Simulation summary

a t-ZrO2 (112) slab in vacuum (P42/nmc, 8 cation layers) (1 O removed from each face of the 37 Å² slab cell with 2 F added for each one, indexed using cell edges of 3.6, 3.6 and 5.2 Å) was studied in r2SCAN+rVV10 (remark: not checked against measurements; it may have no barrier to the lower form; only metastable), where its diagonal component of the surface stress tensor along the 5.08 Å cell edge (tension positive) equals -1.32 N/m, its surface stress in the in-plane direction orthogonal to the 5.08 Å edge of the surface cell (positive values tensile) equals 3.18 N/m and its magnitude of the surface shear stress along the 5.08 Å cell edge equals 0.64 N/m.